Relaxed structures from a DFT study of one Xe atom in amorphous TiSi2O6

They can include metastable forms, forms that only their symmetry keeps from distorting, and reference structures, such as a clean host or a free molecule. Many lattices were held, and may come from another functional. Learned potentials proposed many of the starting structures, and made any amorphous part.

A cell of the film with one added Xe (72 O, 24 Si, 12 Ti and 1 Xe atoms), relaxed in r2SCAN+rVV10:
109
Lattice="11.3747 0.2908 -0.1007 0.285 11.7383 -0.0142 -0.1017 -0.0138 11.7786" pbc="T T T"
O 7.68 3.144 0.061
O 10.293 3.796 0.163
O 2.298 9.463 0.209
O 11.213 8.806 0.279
Si 0.725 9.864 0.256
O 4.488 11.068 0.534
O 9.537 1.314 0.568
O 2.658 5.003 0.609
O 10.783 6.297 0.746
O 8.663 7.947 0.683
Si 3.829 9.593 0.709
Si 9.119 2.886 0.759
Ti 6.236 11.45 0.865
Si 10.26 7.781 1.052
O 4.354 3.181 1.577
O 6.432 7.433 1.612
O 0.407 10.737 1.571
Si 3.132 4.218 1.924
Ti 10.324 0.555 2.013
O 6.188 1.243 2.083
O 3.96 9.198 2.249
O 6.842 10.479 2.204
O 8.943 3.119 2.354
O 1.865 3.387 2.483
Ti 7.959 7.31 2.473
O 11.343 1.881 2.612
Si 5.441 2.598 2.637
O 10.005 7.927 2.66
O 8.299 5.604 2.861
O 6.476 3.762 3.014
O 3.631 5.282 3.04
O 9.219 11.632 2.976
Si 8.039 4.07 3.296
Si 1.165 2.331 3.473
Ti 7.529 11.724 3.555
Si 4.23 9.747 3.741
O 4.641 11.331 3.829
O 2.227 1.185 3.918
O 4.631 2.19 3.984
O 7.968 8.078 4.196
O 5.405 8.831 4.351
Si 3.718 0.958 4.481
O 2.825 9.625 4.505
Ti 10.163 8.038 4.623
O 0.48 8.37 4.608
O 7.259 1.459 4.666
O 0.549 3.072 4.777
Ti 3.596 5.616 4.825
O 8.398 3.782 4.851
O 7.359 10.528 4.908
Si 6.88 8.992 5.016
O 10.37 6.397 5.281
O 2.688 7.107 5.258
Si 1.929 8.532 5.293
Xe 11.257 11.833 5.47
O 2.716 4.232 5.562
O 5.222 5.682 5.596
Si 7.711 2.584 5.733
O 3.708 0.888 6.086
Si 1.345 3.553 6.107
O 9.662 8.935 6.136
O 6.764 8.493 6.543
O 6.472 3.191 6.574
O 8.752 1.948 6.813
O 1.799 9.103 6.8
Si 10.691 5.987 6.855
O 1.665 2.277 7.043
O 0.477 4.585 6.972
Ti 5.724 4.761 7.092
O 4.304 9.874 7.224
Si 2.786 1.168 7.392
O 9.366 5.522 7.622
O 11.211 7.374 7.563
Si 10.111 8.588 7.67
Si 2.76 9.959 7.77
O 2.368 11.525 7.85
Ti 5.747 9.054 7.916
O 4.205 4.299 7.979
O 6.786 5.636 8.202
Si 8.756 1.605 8.382
O 10.752 9.886 8.379
O 8.844 8.038 8.525
O 3.702 1.732 8.597
O 10.068 0.74 8.792
O 4.826 7.696 8.765
O 7.435 0.763 8.935
Ti 8.324 6.323 8.95
O 6.526 10.283 8.956
Si 4.027 3.217 9.162
O 2.666 9.272 9.243
O 8.466 2.925 9.287
Si 10.431 11.012 9.488
O 5.446 3.119 9.945
Ti 3.572 7.898 9.982
Si 7.434 11.114 10.04
O 2.84 3.694 10.136
O 2.655 6.373 10.197
O 9.008 10.693 10.191
Ti 7.012 2.359 10.306
O 6.998 7.242 10.338
O 9.306 5.714 10.367
O 0.548 4.844 10.622
O 0.229 10.664 10.701
Si 2.14 4.97 10.828
O 6.596 0.626 11.093
Si 10.511 5.224 11.296
O 6.898 10.071 11.389
O 4.555 8.52 11.518
Ti 6.745 8.204 11.7

A cell of the film with one added Xe (72 O, 24 Si, 12 Ti and 1 Xe atoms), relaxed in r2SCAN+rVV10:
109
Lattice="11.3747 0.2908 -0.1007 0.285 11.7383 -0.0142 -0.1017 -0.0138 11.7786" pbc="T T T"
O 7.783 2.975 -0.061
O 10.343 3.611 0.056
O 2.405 9.381 0.144
Si 0.806 9.724 0.231
O 11.348 8.631 0.263
O 2.392 5.09 0.61
O 8.727 7.895 0.631
O 4.594 11.021 0.553
O 9.524 1.134 0.736
Si 9.172 2.735 0.731
O 10.739 6.136 0.667
Si 3.926 9.558 0.711
Ti 6.298 11.591 0.834
Si 10.315 7.649 0.998
O 5.869 1.499 1.598
O 4.223 3.515 1.6
O 6.486 7.516 1.595
O 0.522 10.575 1.568
Si 2.919 4.403 1.96
Ti 10.464 0.374 2.103
O 8.977 3.131 2.284
O 4.02 9.189 2.257
O 7.122 10.842 2.28
Ti 8.012 7.308 2.438
Si 5.335 2.742 2.477
O 1.76 3.446 2.565
O 10.072 7.828 2.61
O 0.015 1.465 2.797
O 8.302 5.601 2.831
O 6.491 3.771 2.902
O 3.335 5.535 3.047
Si 8.045 4.055 3.217
O 9.667 11.401 3.366
Si 1.152 2.319 3.539
Si 4.276 9.764 3.746
O 4.652 11.347 3.829
Ti 7.911 11.527 3.787
O 4.663 2.216 3.857
O 2.262 1.229 3.997
O 8.021 8.088 4.163
O 5.474 8.864 4.339
Si 3.792 1.006 4.46
O 7.321 1.422 4.522
O 2.872 9.61 4.495
Ti 10.224 8.031 4.575
O 0.518 8.42 4.571
O 0.476 3.014 4.837
O 8.419 3.743 4.768
Ti 3.524 5.687 4.845
Si 6.919 8.903 5.074
O 7.447 10.434 5.13
O 10.466 6.395 5.235
Si 1.934 8.59 5.319
O 2.682 7.16 5.45
O 2.667 4.245 5.487
O 5.229 5.626 5.453
Si 7.78 2.517 5.643
O 3.859 1.009 6.076
Si 1.337 3.548 6.104
O 9.7 8.902 6.096
O 6.559 3.124 6.506
O 6.729 8.303 6.554
O 8.825 1.786 6.672
Si 10.736 5.99 6.822
O 1.745 9.28 6.767
Ti 5.807 4.735 6.943
O 1.732 2.299 7.034
O 0.502 4.576 6.998
O 4.331 9.802 7.19
Si 2.907 1.254 7.374
O 11.273 7.37 7.525
O 9.387 5.539 7.551
Si 10.158 8.568 7.63
Si 2.797 10.025 7.734
O 4.285 4.335 7.841
O 2.505 11.605 7.81
Ti 5.726 8.929 7.93
O 6.81 5.662 8.067
Si 8.805 1.501 8.266
O 10.791 9.872 8.318
O 8.914 8.011 8.51
O 3.753 1.853 8.613
O 7.479 0.669 8.829
O 10.119 0.685 8.773
O 4.725 7.657 8.811
Ti 8.332 6.303 8.894
O 6.532 10.173 8.942
O 8.487 2.855 9.11
Si 4.118 3.356 9.114
O 2.669 9.376 9.216
Si 10.461 10.949 9.462
O 5.551 3.224 9.866
Ti 3.485 7.987 10.025
Si 7.452 11.037 9.988
O 2.995 3.968 10.086
O 9.029 10.638 10.144
Ti 7.055 2.31 10.162
O 7.035 7.264 10.243
O 9.241 5.554 10.303
O 2.445 6.55 10.253
O 0.501 4.754 10.481
O 0.229 10.515 10.698
Si 2.055 5.07 10.791
O 6.568 0.582 10.949
Si 10.477 5.072 11.201
O 6.967 10.053 11.408
Xe 1.773 1.35 11.494
O 4.632 8.491 11.504
Ti 6.8 8.205 11.639

A cell of the film with one added Xe (72 O, 24 Si, 12 Ti and 1 Xe atoms), relaxed in r2SCAN+rVV10:
109
Lattice="11.3747 0.2908 -0.1007 0.285 11.7383 -0.0142 -0.1017 -0.0138 11.7786" pbc="T T T"
Ti 6.9 8.245 -0.069
O 2.435 9.319 0.133
O 10.251 3.855 0.246
Si 0.907 9.872 0.236
O 9.539 1.295 0.482
O 11.264 8.947 0.457
O 10.899 6.372 0.644
O 4.547 11.038 0.556
Si 9.081 2.858 0.703
O 2.572 5.214 0.693
O 8.729 7.92 0.68
Si 3.946 9.545 0.702
Ti 6.215 11.708 0.893
Si 10.32 7.806 1.06
O 0.819 10.936 1.441
O 5.687 1.615 1.627
O 6.49 7.543 1.65
Ti 10.531 0.561 1.837
O 4.025 3.533 2.019
Si 2.804 4.573 2.148
O 4.035 9.114 2.229
O 8.738 2.964 2.28
O 7.05 11.055 2.354
O 11.203 2.03 2.526
Ti 8.021 7.235 2.458
O 1.454 3.79 2.584
Si 5.209 2.709 2.721
O 8.253 5.487 2.674
O 10.021 7.845 2.671
O 9.798 11.435 3.037
O 6.377 3.725 3.174
Si 7.972 3.999 3.245
O 3.158 5.659 3.303
Si 0.966 2.518 3.44
O 2.149 1.433 3.599
Si 4.243 9.622 3.743
Ti 8.131 11.621 3.7
O 4.197 11.231 3.846
O 4.654 1.979 4.07
O 8.007 7.867 4.249
O 5.651 9.051 4.247
Si 3.452 0.944 4.402
O 7.601 1.474 4.559
Ti 10.192 8.002 4.623
O 0.504 8.342 4.557
O 3.046 8.993 4.57
O 8.537 3.828 4.761
O 0.321 2.963 4.857
O 7.859 10.339 4.903
Si 7.046 8.94 5.035
Ti 3.314 5.549 5.118
O 10.435 6.377 5.278
Si 1.858 8.357 5.426
O 2.551 3.978 5.632
Si 7.931 2.622 5.686
O 5.037 5.661 5.655
O 2.316 6.858 5.847
O 3.066 0.89 5.965
O 9.706 8.887 6.144
Si 1.113 3.436 6.19
O 6.671 3.273 6.472
O 6.727 8.538 6.561
Xe 5.841 0.297 6.747
O 1.639 9.287 6.723
O 8.923 1.908 6.778
Si 10.641 5.997 6.877
O 0.374 4.56 7.046
Ti 5.757 4.746 7.071
O 1.223 2.19 7.212
O 4.169 9.838 7.338
Si 2.429 1.152 7.435
O 9.254 5.585 7.553
O 11.195 7.351 7.62
Si 10.112 8.579 7.694
Si 2.613 9.94 7.822
O 4.219 4.277 7.943
Ti 5.718 9.117 7.955
O 2.205 11.488 8.031
O 6.736 5.665 8.209
Si 8.911 1.576 8.366
O 10.765 9.885 8.36
O 3.454 1.8 8.504
O 8.833 8.068 8.551
O 10.215 0.726 8.815
O 4.842 7.748 8.807
O 7.643 0.694 9.006
Ti 8.291 6.355 8.974
Si 3.997 3.196 9.12
O 6.605 10.172 9.129
O 8.538 2.92 9.194
O 2.515 9.127 9.222
Si 10.528 10.99 9.503
O 5.47 2.917 9.741
Ti 3.556 7.894 10.013
Ti 7.077 2.31 10.193
O 2.662 6.36 10.187
Si 7.552 11.03 10.168
O 3.003 3.742 10.271
O 9.384 5.701 10.296
O 9.142 10.656 10.282
O 7.052 7.213 10.369
O 0.602 4.717 10.64
O 0.373 10.597 10.654
Si 2.174 4.983 10.893
O 6.638 0.611 11.067
Si 10.55 5.218 11.279
O 4.676 8.506 11.488
O 7.032 10.089 11.563
O 7.592 3.143 11.7

A cell of the film with one added Xe (72 O, 24 Si, 12 Ti and 1 Xe atoms), relaxed in r2SCAN+rVV10:
109
Lattice="11.8276 0.0643 -0.23 0.0642 11.7037 0.0183 -0.2289 0.0183 12.0015" pbc="T T T"
Ti 2.188 4.901 0.021
Si 2.794 9.741 0.134
O 10.604 4.495 0.265
O 2.48 11.312 0.31
O 6.591 0.214 0.403
O 6.836 8.208 0.402
Ti 5.311 4.003 0.647
O 9.153 0.41 0.928
O 4.03 6.982 1.13
O 6.316 5.345 1.38
O 2.257 1.946 1.515
Xe 10.757 8.637 1.486
Si 7.686 0.063 1.605
O 2.548 9.039 1.604
Si 1.988 0.363 1.663
O 2.202 4.552 1.805
O 0.396 0.136 1.879
Ti 10.68 1.093 1.907
O 4.492 3.217 2.043
Ti 10.329 4.512 2.066
Ti 6.907 8.69 2.128
Si 3.684 8.092 2.28
O 7.75 10.288 2.26
O 10.776 2.817 2.408
Si 2.889 3.183 2.351
O 5.122 8.891 2.438
O 8.603 4.796 2.518
Si 7.212 5.602 2.725
O 7.366 1.134 2.779
O 7.525 7.19 2.922
O 2.949 11.504 2.899
O 11.384 5.582 3.088
O 10.078 0.439 3.498
O 3.289 7.567 3.75
O 2.647 2.993 3.922
O 5.259 0.125 3.963
O 6.391 5.127 4.038
Si 6.537 1.102 4.17
Si 3.791 11.389 4.269
O 0.653 1.356 4.533
O 6.162 2.607 4.564
Ti 11.066 6.26 4.736
O 10.715 8.051 4.651
O 0.362 10.333 4.821
Ti 11.206 0.275 4.884
O 3.659 9.912 4.892
Si 2.072 1.957 5.013
Si 3.777 8.315 5.12
Si 6.233 4.063 5.239
O 3.115 0.752 5.301
O 9.596 5.408 5.311
O 7.412 0.537 5.415
Si 11.299 9.331 5.439
O 5.33 7.976 5.467
O 10.151 10.391 5.952
O 4.846 4.227 6.074
O 0.528 6.031 6.235
O 7.455 4.262 6.304
O 2.892 7.771 6.348
O 1.835 2.733 6.375
O 6.345 10.15 6.456
O 10.904 1.014 6.669
Si 8.961 4.762 6.656
Si 6.153 8.591 6.72
Si 6.959 11.587 6.826
O 7.564 7.816 6.902
O 0.337 8.692 6.913
O 9.864 3.507 7.114
Ti 1.388 7.299 7.226
O 5.709 0.757 7.473
Ti 10.045 11.381 7.596
Si 4.566 4.347 7.67
O 9.038 5.897 7.829
O 8.237 11.434 7.8
Si 2.228 2.752 7.927
O 2.998 4.186 8.09
O 5.003 5.814 8.069
O 5.331 8.389 8.12
O 3.305 1.592 8.34
Ti 10.854 2.547 8.287
Si 8.235 7.223 8.274
O 5.382 3.174 8.458
O 10.944 10.148 8.55
Si 4.917 1.612 8.588
O 0.833 2.612 8.706
Si 5.492 7.021 8.982
O 1.429 7.237 9.049
O 9.048 8.402 8.994
O 10.209 0.963 9.151
O 7.061 6.804 9.314
Si 10.21 9.274 9.703
O 10.439 3.531 9.759
O 5.267 1.033 10.061
O 4.657 7.047 10.345
O 11.196 8.157 10.316
O 7.863 1.245 10.53
Si 0.946 7.725 10.52
O 9.668 10.448 10.723
Ti 9.491 0.587 10.851
O 1.665 9.104 10.98
Si 6.375 1.332 11.199
Si 11.038 3.414 11.261
O 0.81 3.652 11.438
O 3.687 4.49 11.585
O 1.278 6.537 11.567
O 4.115 9.478 11.726
O 10.653 1.869 11.766
O 6.136 2.806 11.821
Ti 4.899 7.869 11.913

A cell of the film with one added Xe (72 O, 24 Si, 12 Ti and 1 Xe atoms), relaxed in r2SCAN+rVV10:
109
Lattice="11.8276 0.0643 -0.23 0.0642 11.7037 0.0183 -0.2289 0.0183 12.0015" pbc="T T T"
Ti 2.127 4.771 -0.008
O 10.616 4.461 0.164
Ti 5.328 7.582 0.222
Si 2.902 9.473 0.248
O 2.592 11.055 0.343
O 6.539 0.444 0.478
O 7.033 8.258 0.484
Ti 5.308 4.221 0.585
O 9.113 0.49 0.949
O 3.923 6.696 1.218
O 2.587 1.783 1.347
O 6.33 5.659 1.284
Si 2.098 0.26 1.594
Si 7.649 0.191 1.656
O 0.483 0.219 1.775
O 2.126 4.342 1.76
O 2.636 8.856 1.756
Ti 10.718 1.088 1.859
O 4.586 3.385 1.998
Ti 10.322 4.492 1.952
Ti 7.052 8.699 2.189
Si 3.002 3.064 2.251
O 8.566 4.743 2.332
O 7.677 10.401 2.282
O 10.797 2.812 2.353
Si 3.711 7.81 2.383
O 5.239 8.481 2.398
Si 7.283 5.678 2.642
O 7.357 1.223 2.877
O 11.358 5.653 2.889
O 2.916 11.418 2.929
O 7.767 7.206 2.955
O 10.131 0.398 3.444
O 2.776 2.763 3.805
O 6.414 5.146 3.905
O 3.393 7.39 3.902
O 5.21 0.175 3.972
Si 6.474 1.166 4.235
Si 3.776 11.323 4.284
O 0.638 1.36 4.544
Ti 11.071 6.311 4.55
O 10.707 8.108 4.458
O 6.082 2.667 4.662
O 3.72 9.818 4.841
Ti 11.199 0.269 4.882
O 0.379 10.333 4.911
Si 2.104 1.878 4.968
O 9.634 5.371 5.088
Si 6.226 4.185 5.194
Si 3.767 8.252 5.243
O 3.052 0.622 5.353
Si 11.225 9.312 5.402
O 7.309 0.558 5.489
O 5.274 7.962 5.775
O 10.082 10.378 5.92
O 4.868 4.499 6.038
O 0.495 6.015 6.081
O 1.941 2.794 6.248
O 7.475 4.414 6.221
O 2.753 7.796 6.407
Si 9.021 4.837 6.494
O 6.126 10.257 6.649
O 10.832 0.999 6.657
O 0.12 8.561 6.909
Si 6.862 11.663 6.927
O 9.85 3.551 7.01
O 7.611 8.024 6.961
Si 6.127 8.685 6.95
Ti 1.247 7.228 7.23
O 5.721 0.946 7.594
Si 4.489 4.56 7.62
O 9.22 6.051 7.572
Ti 9.974 11.338 7.589
Si 2.197 2.9 7.822
O 8.176 11.411 7.834
O 2.9 4.367 7.952
O 4.79 6.022 8.149
Ti 10.797 2.539 8.172
Si 8.315 7.228 8.207
O 3.296 1.827 8.364
O 5.33 3.412 8.423
Xe 2.548 10.523 8.401
O 0.765 2.71 8.52
O 5.514 8.434 8.451
Si 4.896 1.853 8.642
O 10.833 10.101 8.572
O 10.153 0.951 9.109
O 7.183 6.506 9.114
Si 5.631 6.955 9.128
O 1.189 7.152 9.067
O 9.025 8.317 9.146
O 10.397 3.497 9.675
Si 10.151 9.275 9.799
O 5.206 1.328 10.144
O 7.814 1.345 10.54
O 11.168 8.254 10.515
O 5.084 6.797 10.625
Si 0.849 7.611 10.591
Ti 9.427 0.617 10.811
O 9.592 10.474 10.773
O 1.771 8.828 11.107
Si 11.018 3.363 11.161
Si 6.361 1.542 11.257
O 0.801 3.508 11.339
O 3.634 4.431 11.513
O 1.089 6.345 11.567
O 10.62 1.839 11.703
O 6.215 3.047 11.852
O 4.214 9.141 11.861

A cell of the film with one added Xe (72 O, 24 Si, 12 Ti and 1 Xe atoms), relaxed in r2SCAN+rVV10:
109
Lattice="11.8276 0.0643 -0.23 0.0642 11.7037 0.0183 -0.2289 0.0183 12.0015" pbc="T T T"
Ti 2.19 4.975 -0.022
O 10.404 4.365 0.219
Si 2.935 9.915 0.198
O 6.668 0.11 0.396
O 6.862 8.143 0.359
O 2.672 11.497 0.355
Ti 5.272 3.924 0.634
O 9.23 0.335 0.912
O 4.078 7.073 1.127
O 6.277 5.266 1.351
O 2.093 2.076 1.575
Si 7.838 11.671 1.611
Si 2.015 0.469 1.688
O 2.698 9.206 1.664
O 2.212 4.686 1.779
O 0.454 0.063 1.864
Ti 10.751 1.056 1.871
O 4.411 3.207 2.04
Ti 10.211 4.421 2.033
Ti 6.995 8.613 2.087
O 7.896 10.182 2.223
Si 3.786 8.178 2.294
O 10.837 2.784 2.377
Si 2.812 3.294 2.373
O 5.249 8.918 2.476
O 8.491 4.612 2.598
Si 7.146 5.511 2.717
O 7.449 1.05 2.752
O 11.252 5.6 2.913
O 7.562 7.081 2.866
O 2.998 11.673 2.924
O 10.114 0.456 3.477
O 3.363 7.629 3.746
O 5.342 0.083 3.935
O 2.58 3.131 3.955
O 6.244 5.13 4.013
Si 6.597 1.083 4.125
Si 3.856 11.474 4.265
O 6.141 2.585 4.435
O 0.721 1.33 4.517
O 10.644 8.076 4.455
Ti 11.106 6.3 4.589
O 0.343 10.329 4.728
Ti 11.24 0.276 4.851
O 3.68 9.995 4.862
Si 2.1 2.008 5.014
Si 3.836 8.405 5.1
Si 6.186 4.009 5.178
O 3.24 0.883 5.286
Si 11.234 9.321 5.283
O 7.455 0.577 5.409
O 9.797 5.358 5.432
O 5.382 8.042 5.467
O 0.745 6.252 5.831
O 10.103 10.378 5.843
O 4.854 4.114 6.111
O 7.489 4.175 6.128
O 2.937 7.926 6.341
O 1.793 2.687 6.416
O 6.313 10.214 6.48
Si 8.953 4.651 6.625
O 10.932 0.933 6.672
O 0.252 8.702 6.781
Si 6.163 8.651 6.752
Si 6.976 11.635 6.813
O 7.592 7.924 7.009
O 9.763 3.353 7.16
Ti 1.427 7.442 7.155
O 5.77 0.857 7.453
Ti 10.025 11.262 7.536
Si 4.528 4.31 7.694
O 8.794 5.753 7.82
O 8.239 11.415 7.791
Si 2.221 2.643 7.962
O 4.862 5.83 8.018
O 2.968 4.093 8.126
O 5.276 8.412 8.101
Ti 10.839 2.369 8.266
Si 8.153 7.137 8.335
O 3.348 1.527 8.354
O 10.8 9.955 8.476
Si 4.956 1.616 8.617
O 5.367 3.2 8.551
O 0.835 2.414 8.745
Xe -0.064 5.473 8.691
Si 5.363 7.029 8.945
O 1.693 7.825 8.963
O 10.253 0.779 9.135
O 9.099 8.109 9.195
O 6.917 6.774 9.316
O 10.373 3.297 9.776
Si 10.209 9.148 9.752
O 5.333 0.971 10.055
O 4.53 7.087 10.309
O 11.356 8.211 10.382
Si 1.142 7.964 10.482
O 7.923 1.198 10.554
O 9.666 10.342 10.747
Ti 9.537 0.487 10.852
O 1.71 9.337 11.107
Si 6.425 1.255 11.216
Si 10.984 3.33 11.274
O 1.538 6.654 11.369
O 0.708 3.776 11.458
O 3.656 4.444 11.566
O 4.222 9.562 11.735
O 10.733 1.762 11.785
O 6.122 2.705 11.866
Ti 4.911 7.902 11.858

A cell of the film with one added Xe (72 O, 24 Si, 12 Ti and 1 Xe atoms), relaxed in r2SCAN+rVV10:
109
Lattice="11.8276 0.0643 -0.23 0.0642 11.7037 0.0183 -0.2289 0.0183 12.0015" pbc="T T T"
O 5.942 2.419 -0.046
O 2.326 11.376 0.125
O 10.49 4.63 0.162
O 6.88 8.149 0.413
O 6.622 11.623 0.612
Ti 5.165 3.844 0.77
O 9.081 0.45 1.006
O 4.097 7.135 1.09
O 2.165 1.997 1.271
O 2.521 9.149 1.399
Si 1.912 0.421 1.504
O 6.302 4.999 1.617
O 1.954 4.578 1.747
Ti 10.651 1.297 1.827
Si 7.778 11.585 1.766
O 0.336 0.254 1.901
Ti 10.413 4.667 1.983
O 4.234 3.267 2.184
Si 3.696 8.324 2.15
Ti 6.925 8.582 2.155
O 11.033 3.007 2.279
Si 2.611 3.184 2.281
O 5.166 9.073 2.307
O 7.968 10.066 2.305
O 8.714 4.775 2.568
O 2.971 11.575 2.68
Si 7.246 5.399 2.887
O 11.358 5.955 2.859
O 7.228 0.808 2.982
O 7.35 7.026 2.99
O 9.888 0.88 3.449
O 3.198 8.031 3.648
O 2.184 2.794 3.769
O 4.86 0.912 4.088
Si 3.626 11.654 4.156
O 6.689 4.825 4.309
Si 6.446 0.952 4.388
O 10.645 8.457 4.442
Ti 11.109 6.687 4.494
O 4.054 10.23 4.749
O 0.082 10.82 4.758
Xe 3.421 5.312 4.88
Ti 10.788 0.621 4.963
Si 3.873 8.653 4.997
O 2.479 0.566 5.15
O 0.17 1.867 5.051
Si 1.76 2.005 5.098
O 6.875 2.338 5.094
O 5.377 8.037 5.232
O 9.793 5.742 5.259
Si 11.144 9.702 5.338
O 6.867 11.451 5.44
Si 6.774 3.864 5.613
O 0.64 6.538 5.921
O 9.946 10.641 5.971
O 2.952 8.345 6.282
O 2.21 2.745 6.437
O 8.058 4.246 6.522
O 5.507 4.002 6.627
Si 9.476 5.011 6.67
O 7.652 7.513 6.747
Si 6.116 8.046 6.669
O 10.38 1.28 6.791
O 0.269 9.086 6.757
O 10.613 3.927 7.015
Ti 1.402 7.75 7.034
Si 6.609 11.083 7.002
O 6.186 9.551 7.204
O 5.263 0.159 7.566
O 5.244 7.131 7.69
Ti 9.757 11.521 7.714
O 7.952 11.407 7.846
O 9.471 6.112 7.875
Si 2.365 2.608 8.032
Ti 10.906 2.628 8.228
Si 4.989 3.831 8.157
Si 8.416 7.289 8.191
O 3.362 3.869 8.345
O 3.151 1.28 8.565
O 10.89 10.372 8.554
O 5.532 2.43 8.729
O 0.876 2.55 8.661
Si 4.736 1.024 8.807
O 1.299 7.411 8.824
O 9.06 8.627 8.794
O 5.61 4.935 9.125
Si 5.747 6.523 9.106
O 9.988 1.071 9.227
O 7.312 6.864 9.297
O 10.349 3.593 9.68
Si 10.191 9.411 9.662
O 5.079 0.422 10.275
O 4.852 7.114 10.297
O 11.16 8.274 10.271
Si 0.905 7.804 10.351
O 7.615 1.114 10.649
O 9.589 10.488 10.75
O 1.689 9.16 10.767
Ti 9.312 0.623 10.89
Si 10.904 3.505 11.193
O 1.287 6.583 11.345
Si 6.148 0.991 11.366
O 0.686 3.712 11.358
O 4.111 9.597 11.582
O 3.6 4.502 11.704
O 10.469 1.989 11.775
Ti 4.941 8.006 11.834
Si 2.54 9.853 11.932
Ti 1.851 4.957 11.958

A cell of the film with one added Xe (72 O, 24 Si, 12 Ti and 1 Xe atoms), relaxed in r2SCAN+rVV10:
109
Lattice="11.4199 -0.3749 0.1033 -0.3568 11.3142 0.1828 0.1033 0.1897 11.7594" pbc="T T T"
O 1.428 9.712 0.311
O 0.383 4.189 0.35
O 2.949 7.483 0.395
O 4.539 0.911 0.54
O 7.266 3.591 0.664
O 10.332 7.232 0.791
O 9.452 9.678 0.796
O 6.315 10.79 0.797
Si 3.687 2.179 0.943
Si 2.773 9.019 0.864
O 9.113 1.136 0.979
O 4.659 3.283 1.702
O 5.128 6.035 1.699
O 7.9 6.869 1.745
O 2.525 1.665 1.94
Si 0.674 4.596 1.879
O 2.229 5.137 2.014
Ti 9.171 10.913 2.028
Ti 6.716 2.944 2.213
Ti 9.74 6.595 2.409
Si 6.271 10.991 2.425
O 10.946 5.217 2.514
O 2.767 9.088 2.473
O 6.342 1.227 2.593
O 0.632 3.212 2.738
Ti 3.82 4.725 2.801
O 10.944 -0.13 2.93
Ti 6.712 6.341 2.901
O 5.1 10.097 3.025
O 7.711 10.528 3.007
O 8.348 2.912 3.199
Si 1.93 2.397 3.259
O 6.35 4.387 3.484
O 10.28 7.832 3.612
Si 3.654 9.755 3.651
O 3.086 3.382 3.825
O 8.496 5.756 3.84
O 6.375 7.672 4.078
O 4.242 5.744 4.232
O 2.896 11.028 4.236
Ti 7.995 4.128 4.406
Ti 0.053 0.244 4.507
O 1.513 1.407 4.492
O 3.997 8.678 4.822
Si 10.688 8.055 5.165
O 0 9.879 5.194
Si 5.464 8.165 5.333
Xe -0.058 4.018 5.536
O 0.376 7.355 5.554
O 10.216 0.471 5.746
Ti 3.253 0.625 5.697
Si 4.151 5.727 5.855
O 4.984 0.207 5.989
O 9.338 8.066 6.095
O 8.068 3.662 6.167
O 2.603 5.987 6.195
O 6.193 9.352 6.18
O 5.152 6.917 6.327
O 3.095 2.274 6.535
O 4.672 4.37 6.55
Si 1.445 6.964 6.716
Si 5.429 10.46 7.111
O 2.13 10.853 7.078
Si 10.03 0.456 7.358
Si 4.098 3.137 7.44
O 2.128 8.254 7.365
Si 8.65 3.35 7.631
O 9.108 1.767 7.732
O 6.89 -0.031 7.789
O 0.649 6.107 7.82
Ti 8.918 8.452 7.824
O 5.295 2.164 7.939
O 0.041 1.16 7.981
Si 2.674 9.621 7.996
O 4.299 9.683 8.008
O 9.199 10.278 8.004
O 9.695 4.509 8.082
O 10.004 7.187 8.558
O 7.362 7.835 8.573
O 7.466 3.344 8.725
Si 10.643 5.704 8.655
O 3.421 3.743 8.803
Ti 6.551 1.365 8.923
O 2.088 9.714 9.495
Si 0.178 1.515 9.555
O 0.461 3.096 9.82
O 5.534 0.31 9.999
Si 7.336 7.333 10.14
O 1.261 0.541 10.24
O 10.982 5.307 10.184
O 10.149 0.803 10.336
Si 3.979 3.958 10.301
O 7.567 5.712 10.28
O 5.551 3.536 10.418
O 11.001 9.12 10.514
O 7.643 1.746 10.572
Ti 7.302 3.937 10.568
Si 1.016 10.237 10.576
Si 11.132 3.851 10.835
O 3.934 5.506 10.757
O 8.551 8.179 10.798
O 5.921 7.641 10.886
O 9.581 3.298 10.997
Si 9.122 1.711 11.182
O 3.159 3.059 11.376
Si 9.887 8.601 11.594
Si 5.039 11.222 11.722
Ti 4.588 6.804 11.803
O 4.152 9.903 11.92
